Task: estimate the r2SCAN on HSE06 geometries result for O-site S neighboring O-site S (SO–SO) in quartz (O₂Si) in P3₂21 (charge +1, spin 1/2, about C2 symmetry, nucleus: O with 2 Si at 1.59 to 1.63 Å, 3.17 Å from the atom with the most spin, mean of 2 alike).
Answer: ¹⁷O NQCC -5.17 MHz and local spin population from Voronoi analysis 0.005 electrons

Q: What does rev-vdW-DF2 give for the SiH₃Cl* → SiH₃* + Cl* step on Si-terminated t-MoSi₂(112) at a C₆H₆ precoverage of 1.8 nm⁻² (supercell area of 1.65 nm²) (remark: this method missed its lab check on clean surfaces' barriers; an adsorbed state may be short-lived)?
A: The E_a of the reverse step, with the products adsorbed apart as the reference is 1.46 eV.

Q: What does rev-vdW-DF2 give for the band of the Ge-H stretch of GeH bonded to three Ge (one mode per cell) beside the reacting site before the step GeH4(g) → GeH3* + H* (at two bonded surface atoms (bare Ge and bare Ge)) on Ge(110) slab with H atoms on the remaining surface sites (1.4 nm² surface cell) (remark: not checked against measurements)?
A: The surface-normal component of the infrared intensity per cell is 15 km/mol.

Q: What does r2SCAN molecular dynamics give for the recoil ejection of Al from the surface of fluorinated α-phase Al₂O₃(0001), 15.3 bridging fluorine atoms per square nanometre (16.96 eV primary knock-on atom Al, 2.89 Å deeper than the outermost atom, 6 Al–O bonds to the slab, directed along the normal toward vacuum, 1.37 nm² cell, 0 K, one simulation)?
A: The potential energy gain after 4.99 fs is 1.92 eV, the potential energy gain after 10.42 fs is 3.67 eV, the potential energy gain after 15.25 fs is 4.04 eV, the potential energy gain after 21.46 fs is 4.91 eV, the potential energy gain after 28.59 fs is 7.93 eV and the potential energy gain after 36.37 fs is 10.45 eV.

Q: What does r2SCAN+rVV10 give for a slab model of the orthorhombic Pca21 ZrO₂ (001) surface (free-standing, 6 cation layers) (27 Å² surface cell with NH occupying 2 of the O sites on each side, polar along [001], faces identified by polarization as cut) (remark: not checked against measurements; the film left that phase as it relaxed, and what it became depends on the search)?
A: The half the slab's total excess 2D stress along the 5.06 Å lattice vector (tensile positive) is -2.28 N/m, the surface excess stress per side of the slab, at right angles to the 5.06 Å cell axis (negative if compressive) is 1.47 N/m and the absolute excess shear stress per surface along the 5.06 Å lattice vector is 4.13 N/m.

Q: What does PBE0-D3(BJ) on r2SCAN+rVV10 geometries give for one Ar atom in Ga₂O₃ (amorphous) (single-cell bottleneck, center-to-nearest-atom distance 2.05 Å in the pristine glass, closest approach 2.48 Å between Ar and Ga) (remark: not checked against measurements; a learned potential made the glass; bonds of the glass change; one of the path's saddles is unconfirmed, so the barrier may be too low; a lower path may be missing)?
A: The permeation barrier (highest point on the lowest-barrier path through the glass, relative to the free gas) is 4.18 eV and the migration energy E_m (deepest site to the peak of the lowest-barrier path across the glass) is 3.35 eV.

Q: What does HSE06 on r2SCAN geometries give for an O atom (bonded to 1 In and 2 Ga; 3.92 Å from the defect) at an O vacancy (charge +2; the missing O was bonded to 1 In and 2 Ga; nearest metals Ga at 1.7 Å, Ga at 1.8 Å, In at 2.1 Å, Ga at 2.9 Å and Ga at 3.2 Å) in amorphous In-Ga oxide (In:Ga = 1:1) (remark: such values missed their lab check; a learned potential made the glass; includes a lasting rearrangement of the glass)?
A: The ¹⁷O quadrupolar coupling constant C_Q is 5.78 MHz.

Task: estimate the LAK on r2SCAN geometries result for an In atom (bonded to 5 O; 3.53 Å from the defect) at an O vacancy holding one H (charge -1; as H on metal; the missing O was bonded to 2 In and 1 Zn; nearest metals In at 1.8 Å, In at 1.9 Å, Zn at 2.2 Å, Ga at 3.3 Å and Zn at 3.5 Å) in a-InGaZnO₄ (cooling rate 3 K/ps) (remark: such values missed their lab check, which had only other elements; a learned potential made the glass; it may ionize in a larger cell; metals trap two of the electrons, and in HSE06 such forms are almost never as stable as charge +1).
Answer: ¹¹⁵In C_Q 270 MHz